1. Pb5SnS5Se (space group P3m1), Te substituting for Se, 1 in 4: PBEsol substitution energy 0.49 eV